Computed values

LDA run on GeSc2S4 (I-4m2) (remark: doubtful: it includes the strain energy of another functional's geometry) finished: E_f = -1.50 eV per atom
PBEsol run on ordered Hf0.5Zr0.5S2 (P2/m) (remark: doubtful: it includes the strain energy of another functional's geometry) finished: E_f = -1.60 eV per atom
PET-OMAD-S (machine-learned potential) run on PdAg3 (I4/mmm) finished: E_f = -0.04 eV per atom
PBE+D3(BJ) run on W2S3Se (Pmc21), sheet, 1 layer finished: E_f = -0.76 eV per atom
r2SCAN run on WAu3 (Fm-3m) finished: E_f = 0.59 eV per atom
LDA run on Fe2CoNi (Pmmm) (remark: doubtful: it includes the strain energy of another functional's geometry) finished: E_f = 0.03 eV per atom
PBEsol run on Fe2PtNi (P4/mmm) finished: E_f = -0.16 eV per atom
PET-OMat-S (machine-learned potential) run on ScNbS2Se2 (C2/m), two-dimensional structure, 1 ML (remark: doubtful: it includes the strain energy of another functional's geometry) finished: E_f = -1.16 eV per atom
PBE run on cubic spinel CdIn2O4 finished: E_f = -1.46 eV per atom
LDA run on WO3 (P4/nmm) (remark: doubtful: it includes the strain energy of another functional's geometry) finished: E_f = -2.48 eV per atom; vs measured: WO3 (P21/c): formation enthalpy -201.45 kcal/mol (298 K, yellow form)
PBEsol run on CdHgZnS3 (P3m1) (remark: doubtful: it includes the strain energy of another functional's geometry) finished: E_f = -0.50 eV per atom
LDA run on MgZn2O3 (Cm) finished: E_f = -2.15 eV per atom